Computed values

Sr2ZnBiSb (space group Cmc21) (at 300 K) was studied in r2SCAN+rVV10, where its frequency below which phonons contribute 50% of κL equals 29 cm^-1 and its frequency below which phonons contribute 90% of κL equals 95 cm^-1.
Within r2SCAN+rVV10, Zn(AsF6)2 (space group P-1) (T/K = 300) is found to have a cutoff frequency for 50% of the phonon heat transport in 100 nm grains of 51 cm^-1 and a cutoff frequency for 90% of the phonon heat transport in 100 nm grains of 205 cm^-1.
ordered MgTe0.5S0.5 (space group R3m) (T/K = 300) was studied in r2SCAN+rVV10, where its frequency below which phonons contribute 50% of κL equals 53 cm^-1 and its frequency below which phonons contribute 90% of κL equals 132 cm^-1.
Within r2SCAN, Nd2RhSi3 (space group P6/mmm) is found to have an electron-phonon interaction constant λel-ph of 0.47, a partial λ of the lowest three phonon branches relative to λ_tot of 15 %, a superconducting transition temperature neglecting 4f magnetic moments of 0.98 K, an anisotropic superconducting Tc neglecting 4f magnetic moments of 1.4 K, a McMillan Tc neglecting 4f magnetic moments of 1.1 K and a Tc (Allen-Dynes, no 4f moments) of 1.2 K.